Calculated properties

We ran LDA on CsTlO2 (R-3m) (-0.75% biaxial strain in the (0001) plane) and found that its volume is 17.1 Å³ per atom.